Simulation summary

* orthorhombic Cl₂O₄Sr (space group Ccce): rev-vdW-DF2 electron effective mass m* 0.72 mₑ
* Na2GaI3 (space group C2/m), Se substituting for I (site 1 of 2), 1 in 15: hybrid DFT (HSE06) calculated widest gap in the density of states around EF 2.264 eV, calculated energy separation between the highest filled and lowest empty states 0.718 eV, net μ_spin per cell 1 Bohr magnetons, largest local magnetic moment (spin contribution) 0.198 Bohr magnetons
* Cr3Si-type trimolybdenum silicide, Cd_Si defect, x_Cd = 25%: PBEsol+DMFT largest local d moment surviving at long times in the paramagnet 0.081 Bohr magnetons, largest instantaneous d-shell moment m_inst 1.750 Bohr magnetons
* Sc12InAl3 (space group P4/mmm), Cd substituting for Al (site 2 of 2), 1 in 6: HISS DOS near EF (about ±0.4 eV) 1.051 states/eV per atom
* MgTi2O4 (space group Fd-3m): vdW-DF2 DOS near EF (about ±0.4 eV) 0.637 states/eV per atom, spin polarisation in the vicinity of the Fermi level 15.78 %, largest local magnetic moment (spin contribution) 0.241 Bohr magnetons
* (1 0 0)-oriented tetragonal AuNa₃O₂ surface (space group P4₂/mnm), 4.8 Å slab: hybrid DFT (HSE06) electron affinity 1.40 eV
* hexagonal strontium nickelate: DFT (r2SCAN) electron effective mass m* 1.37 mₑ
* fluorite-type uranium dinitride: DFT-PBEsol shear modulus (VRH average) 109.5 GPa, Young's modulus (Voigt–Reuss–Hill average) 290.1 GPa, elastic constant C11 526.1 GPa, elastic constant C12 149.5 GPa, elastic constant C44 75.01 GPa, isotropic Poisson ratio (VRH) 0.324
* (0 0 1)-oriented monoclinic CdFrI₃ surface (space group C2/m), 6.1 Å slab: DFT-PBEsol ionization potential 5.95 eV
* barytocalcite Ba₀.₅Ca₀.₅CO₃, P_O defect (site 4 of 4), 1/24 substitution: hybrid DFT (HSE06) unit-cell parameter a 6.592 Å, unit-cell edge length b 5.283 Å, lattice parameter c 8.566 Å, average distance from the impurity site to its closest neighbour 1.750 Å, relative change in volume per atom 5.583 %
* (1 0 0)-oriented tetragonal Al₂PdZr₂ surface (space group P4/mbm), 9.7 Å slab: HSE12 (remark: doubtful: it includes the strain energy of another functional's geometry) E_surf 2.07 J/m2
* Hf (space group Im-3m): hybrid DFT (HSE06) DOS near EF (about ±0.4 eV) 1.652 states/eV per atom, elastic constant C11 13.04 GPa, elastic constant C12 135.4 GPa, elastic constant C44 54.19 GPa
* EuHBr (space group P4/nmm), (100) surface, 10.1 Å film: DFT-PBEsol largest local magnetic moment (spin contribution) 6.739 Bohr magnetons
* tetragonal ordered Mg₀.₅Cd₀.₂₅Zn₀.₂₅S (space group I4̄2m), Bi_Cd defect, 1/4 substitution: PET-OMat-S+D3(BJ) (machine-learned potential) substitution energy E_sub 2.08 eV
* RbCuCl3 (space group I4/mcm), (100) surface, 10.5 Å film: PET-OMat-S (machine-learned potential) E_surf 0.08 J/m2
* AlCaZn, (100) thin film, film thickness ~9 Å, plane indexed on the ordered lattice, In replacing the outermost Al atoms: DFT-PBEsol mean NN distance 2.793 Å, thickness between the outermost atoms 7.256 Å, nearest-neighbour distance from a substitution site to the rest of the slab 2.706 Å